At the rev-vdW-DF2 on r2SCAN+rVV10 geometries level, one Ar atom in hydrogenated amorphous silicon, with 10% H (modelled as H12Si108) (at one cell's bottleneck, in a ring of 11 Si atoms, centred 2.18 Å from the nearest atom of the undisturbed glass, closest contact Ar to Si 2.61 Å) (remark: not checked against measurements; a learned potential made the glass) shows an E$_{a}$ for permeation (highest transition state on the easiest route through the glass vs. the free gas) of 4.86 eV and a migration energy E$_{m}$ (deepest site to the peak of the lowest-barrier path across the glass) of 4.75 eV.
At the TASK on r2SCAN geometries level, cubic SrTiO$_{3}$ (Pm-3m) with Sb at 3.7% of the Ti positions and a dopant density of 6.2 × 10²⁰ /cm³ (periodically doped with neutral impurities, r2SCAN cell parameters from before doping, excluding SOC) (remark: not checked against measurements; forms that distort the whole host were lower) shows an impurity scattering potential for electrons (rms matrix element times cell volume) at q = 0.54 Å⁻¹ and 0.04 eV from the conduction band edge of 36 eV Å³.
According to ωB97M-V/SMD//B3LYP-D4, the breaking of the Hf-O bond by HCl(aq) in hafnium silicate modeled as the cluster HfF$_{3}$-OSi(OH)$_{3}$ (microsolvated by 3 additional H2O, c(preassociated etchant) = 1 mol/L, entering ligand first adds to the metal center) (remark: this method missed its lab check; the metal has fewer neighbors than in many solids, so may react far more easily than its film; the metal may hold too few waters; ωB97M-V's barriers on metals are below measured ones; forms with a further bridge, which can be much lower, were left out) has an electronic part (gas phase) of the Gibbs activation barrier at 25 °C of 81.3 kJ mol⁻¹, a continuum solvation contribution to the Gibbs energy of activation at 25 °C of -49.2 kJ mol⁻¹, a zero-point energy contribution to the Gibbs free energy of activation at 25 °C of 2.3 kJ mol⁻¹, a thermal enthalpy contribution to the Gibbs free energy of activation at 25 °C of -3.2 kJ mol⁻¹ and a −TΔS contribution to ΔG‡ at 25 °C of 7.8 kJ mol⁻¹.
At the r2SCAN-D4//ωB97X-D3(BJ) level, the product complex of the gas-phase ligand exchange Hf(N(CH3)2)3Cp + AlH3 → HfH(N(CH3)2)2Cp + AlH2(N(CH3)2) (singlet state) (remark: not checked against measurements) shows a H − H(separated reactants) at 298 K of -164.8 kJ mol⁻¹.
At the DFT-r2SCAN level, a pair made of Sr incorporated on the La sublattice and the O vacancy in rhombohedral perovskite lanthanum aluminate (net charge +1 e) (remark: such values missed their lab check) shows an initial-state O 1s core-level binding energy shift relative to the pristine crystal, averaged over 2 atoms at 3.5 Å from the defect center (higher value of 2 inequivalent site types at that distance) of 0.35 eV and a mean initial-state O 1s binding energy shift of 2 atoms at 4.2 Å from the defect centre, relative to the pristine crystal of 0.41 eV.
At the r2SCAN on HSE06 geometries level, a pair made of Sc incorporated on the Hf sublattice and Y incorporated on the Zr sublattice in HZO (HfZrO$_{4}$) in Pc (polar orthorhombic phase, Hf and Zr in alternate (001) planes, charge -1, spin 1/2, about C1 symmetry, nucleus: Sc with 7 O at 2.11 to 2.33 Å, part of the defect, 2.12 Å from the atom with the most spin) (remark: not checked against measurements; this charge is never the stable one) shows a C$_{Q}$(⁴⁵Sc) of -13.4 MHz.
According to r2SCAN + a Boltzmann size-effect model, monoclinic cobalt monogermanide in C2/m ((111) single crystal, in-plane transport perpendicular to [1-10], fully diffuse surface scattering (p = 0)) (remark: not checked against measurements; its bulk resistivity comes from a calculation that missed its lab check) has a resistivity of a 5 nm wide square wire at 295 K of 59.0 μΩ cm, a resistivity of a 10 nm wide square wire at 295 K of 42.4 μΩ cm and a resistivity of a 20 nm wide square wire at 295 K of 34.1 μΩ cm.
According to r2SCAN with semicore states, the 90 O atoms in amorphous 2:1:3 indium-gallium-zinc oxide (non-defective cell, melt-quench realization 6) (remark: such values missed their lab check; a learned potential made the glass) has an average magnitude of the ¹⁷O quadrupole coupling constant C_Q over all O atoms of 3.06 MHz, an average absolute ¹⁷O NQCC (C_Q) across the 22 sites bonded to 3 metal cations of 4.63 MHz, an average absolute ¹⁷O NQCC (C_Q) across the 65 sites bonded to 4 metal cations of 2.58 MHz and an average absolute ¹⁷O NQCC (C_Q) across the 3 sites bonded to 5 metal cations of 1.85 MHz.